formula	symmetry	system	theory	remark	result
bare (-111) surface of monoclinic HfO$_{2}$	-	band of the rock of CH3 bonded to N (the highest in wavenumber of 3 such; 2 modes per cell) at the reacting site after the step SiMe2(NMe2)2 → SiMe2(NMe2)* + NMe2*, supercell cross-section 1.3 nm²	GGA-PBEsol	such values missed their lab check in r2SCAN+rVV10; the product may have lower forms	intensity-weighted band centre (harmonic) 1208 cm^-1
magnesium oxide	-	Ga substitutional on Mg paired with a Ga substitutional on Mg, lowest-energy configuration for each charge state	r²SCAN	not checked against measurements	lowest eigenvalue of the elastic dipole tensor in charge state 0 (positive for lattice expansion) 10.8 eV; middle principal value of the elastic dipole tensor P$_{ij}$ at q = 0 (positive = expands the crystal) 12.9 eV; largest principal value of the elastic dipole tensor in charge state 0 (positive for lattice expansion) 14.6 eV
ordinary Ga–O bond near the interface between the Al$_{2}$SiO$_{5}$ film and the GaN(0001) surface	-	0.1 Å into the amorphous Al2SiO5 from interface 1, the Ga face, (0001), of GaN against Al2SiO5, total charge 0, reaction: Ga-O + H2 → Ga-H + H-O	HISS	one path at one site in one model; not checked against measurements	forward energy barrier 1.21 eV
initially bare tetragonal SrTiO3(001), TiO2-ended, after replacing 14.9 O per nm² by S	-	reaction O(surface) + 1/2 S2(g) → S(surface) + 1/2 O2(g), 1.21 nm^2 surface supercell	HSE06//r2SCAN+rVV10	not checked against measurements; a rebuilt layer, which a real surface needn't reach	cumulative average reaction energy up to this coverage, starting from zero 1.78 eV
iridium oxide	P4$_{2}$/mnm	Pt substitutional on Ir	optB86b-vdW on r2SCAN geometries	not checked against measurements	defect formation energy of dissolved Pt, chemical potentials fixed by bulk Pt and bulk Ir 1.11 eV
a-In–Ga–Zn–O with cation ratio In:Ga:Zn = 3:2:1	-	O atom (bonded to 3 In at 2.07 to 2.12 Å), undefected host, quenched structure no. 3	HSE06 on r2SCAN geometries	such values missed their lab check; a learned potential made the glass	¹⁷O NMR quadrupolar coupling parameter C_Q 5.97 MHz
gas-phase dissociative ionization e⁻ + TiCl3(Me-amd) → TiCl2(Me-amd) + Cl⁺ + 2 e⁻	-	Me-amd: N,N'-dimethylacetamidinato	r2SCAN-D4//ωB97X-D3(BJ)	not checked against measurements	thermochemical onset at 0 K 16.73 eV
fluorinated bixbyite Y$_{2}$O$_{3}$(111) surface (3.1 bridging F/nm²)	-	Cl atom (in ClMoO2; bonded to Mo) of reacted MoO2Cl2 (split into ClMoO2 (on O and Y) and Cl (on Y)), surface coverage 0.52 nm⁻²	PBEsol ΔSCF on r2SCAN+rVV10 geometries	not checked against measurements; other products may be lower	ΔBE(Cl 2p3/2) vs. Cl bonded to Mo in MoO$_{2}$Cl$_{2}$(g) -1.76 eV
symmetric Σ17 (530)[001] tilt boundary in bcc Mo with Ni atoms at the interface	-	taking the place of molybdenum atoms, 3.46 solute atoms per square nanometre	LAK + Landauer transport	the same calculation in r2SCAN missed its lab check on pure metals' clean boundaries; may not be converged	solute-induced increase in specific grain boundary resistance -0.107 fΩ m²; specific resistance 0.830 fΩ m²; 1 − T̄ (T̄ = mean electron transmission probability) 49.0 %; area-normalised Landauer conductance, G/A 0.5901 ×10¹⁵ S/m²
cubic zinc-blende GaN with 12.5% of the cations substituted by Li and 12.5% by Ta	-	zero pressure, one Ga$_{36}$Li$_{6}$Ta$_{6}$N$_{48}$ SQS	HSE06 on r2SCAN+rVV10 geometries	this method missed its lab check	theoretical electronic band gap (counting any defect levels) 2.08 eV
Mo3Si	Pm-3n	Cr3Si-type structure, in tension along [100], other stresses relaxed	r²SCAN	past the first instability in r2SCAN	transverse strain along [010] at 35% tensile strain -5.5 %; transverse strain along [010] at 37.5% tensile strain -5.7 %
hafnium carbide	Fm-3m	Hf vacancy diffusion, self-diffusion, chemical potentials bounded by the elemental phases or spontaneous vacancy formation, competing compounds not considered	RPBE on r2SCAN geometries	the same calculation in r2SCAN missed its lab check; a lower path may be missing; diffusion in real samples may be far faster	Hf-rich activation energy for diffusion via equilibrium vacancies 12.04 eV; C-rich activation energy for diffusion via equilibrium vacancies 10.92 eV
a CuInP2S6-type monolayer of CuInP2Se6	-	at -2% biaxial strain, relaxed from a polar start, dipole pointing up	r²SCAN	the same calculation in r2SCAN+rVV10 missed its lab check	z of the mobile cation relative to the layer's middle 1.327 Å
perovskite-type CaTiO$_{3}$ with 1 Zn on the Ti sublattice and 1 vacancy on the O sublattice per 8 formula units	-	most stable configuration found, fully relaxed cell, P1 symmetry	DD-PBE0 on r2SCAN+rVV10 geometries	not checked against measurements	theoretical electronic band gap 3.27 eV
model 3 of the hollow-site C adatom (Si3≡C•) near the polar-face SiO$_{2}$/4H-SiC interface	-	0.5 Å into the amorphous SiO2 from interface 1, the Si face, (0001), of 4H-SiC against SiO2, total charge 0, reaction: C• + H2 → C-H + H	r²SCAN	one path at one site in one model; the products have a lower arrangement; the same calculation in HSE06 missed its lab check	energy change from the isolated neutral dangling bond and gaseous H$_{2}$ to the final state 0.07 eV
tungsten carbide	P-6m2	Br interstitial migration, resting configuration: Br substituting for C, displaced C atom pushed off its site, minimum-diffusivity direction [001]	r2SCAN + harmonic transition-state theory	not checked against measurements; the small cell strains the interstitial, raising its energy; the small cell strains the saddle, raising its energy; one saddle of the network is mostly a move of host atoms, with an assumed prefactor; a lower path may have been missed; most of the impurity would be trapped at vacancies, so a measured diffusivity would be lower	log10 diffusivity (m²/s, T = 100 °C) -94.8; log10 diffusivity (m²/s, T = 400 °C) -55.8; log10 diffusivity (m²/s, T = 800 °C) -37.7; apparent activation energy of the diffusion coefficient at 400 °C 6.48 eV; base-10 logarithm of the Arrhenius prefactor for diffusion in m²/s at 400 °C -7.2
transition state in the aqueous cleavage of the Si-H bond of SiH2(SiH3)-H (a cluster model of silicon) by HF with H3O⁺	-	3 further explicit waters, etchant at 1 mol/L, its parts already together, direct path with no adduct; at this point: Si-F forms, Si-H breaks and 3 H transfers	B3LYP-D4/C-PCM	-	Si–H distance to the leaving group 1.706 Å; absolute value of the imaginary frequency 896 cm^-1; length of the forming Si–F bond 1.805 Å; ∠(forming bond, bond to LG) 179 °
the reaction Hf(NH2)I3* → HfI3* + NH2* on Hf/N-terminated HfN(100)	-	-	rev-vdW-DF2	this method puts whole depositions too far uphill	ΔE$_{rxn}$ (species adsorbed separately) 1.33 eV
aluminum nitride	-	Y substitutional on Al paired with a Ti substitutional on Al, lowest-energy configuration for each charge state	r²SCAN	not checked against measurements	lowest eigenvalue of the elastic dipole tensor in charge state 0 (positive for lattice expansion) 13.3 eV; middle principal value of the elastic dipole tensor P$_{ij}$ at q = 0 (positive = expands the crystal) 26.4 eV; largest principal value of the elastic dipole tensor in charge state 0 (positive for lattice expansion) 28.0 eV
bixbyite indium oxide	-	N substitutional on O paired with a Ga substitutional on In, charge +2, spin 1/2, on the In site with 6 O at a mean 2.19 Å, about C1 symmetry, nucleus: In with 5 O at 2.16 to 2.18 Å and 1 N at 2.54 Å, 2.54 Å from the atom with the most spin	r2SCAN on HSE06 geometries	-	NQCC of ¹¹⁵In 157 MHz; net unpaired spin inside the atomic Voronoi polyhedron -0.003 electrons
α-cristobalite SiO$_{2}$(101) surface with 4.9 single silanol groups per nm²	-	N atom (in C2H6NSb; bonded to 2 C and Sb) of the adsorbed product of the step O-Sb(NMe2)2* + H → O-Sb(NMe2)* + HNMe2 (earlier: Sb(NMe2)3 binds at O-H and loses NMe2 as HNMe2), surface coverage 0.61 nm⁻²	r2SCAN+rVV10	the product may have lower forms	length of the N–C bond 1.45 Å; length of the N–Sb bond 2.01 Å; Δz above the uppermost heavy atom of the adsorbate-free surface 1.5 Å
Ru(acac)2 adsorbed on Al-terminated RuAl(100) precovered with 7.4 Al per nm²	-	1.61 nm² cell, acac: acetylacetonate	rev-vdW-DF2	this method missed its lab check on clean surfaces; it binds differently on the clean surface	shift in adsorption energy vs. the clean surface (positive if weaker) -0.01 eV
CuAu-I ordered InGaAs2	P-4m2	Sn on In's site next to interstitial H, In and Ga in alternate (001) planes (the real alloy is mostly random), charge 0, Cs symmetry	HSE06 at r2SCAN's lattice	-	bond length r(H–Sn) at the defect centre (64-site cell, one-point Brillouin-zone sampling) 1.820 Å
germanium (100)-(2×1) surface whose dimers each carry one OH and one H, with OH always on the same side of the row	-	etch step (*Ge)2(*GeH)Ge(OH) + HF(g) + HF(g) → (*Ge)2(*GeH)GeF + HF(g) + H2O(g) (HF replacing OH, with a second HF as the proton's relay), Ge with initial-state bonds to O at 1.80 Å and to Ge at 2.44, 2.45 and 2.52 Å, 1.80 Å bond cleaving, in a 1.28 nm² cell	HSE06-D3(BJ)//r2SCAN+rVV10 with a CCSD(T) cluster correction	not checked against measurements	energy change on co-adsorbing the two unreacted molecules (negative means bound) -1.45 eV; overall reaction energy (isolated reactants to isolated products) -0.20 eV; reaction energy from separated reactants to adsorbed products -1.07 eV; combined desorption energy of the two volatile products 0.87 eV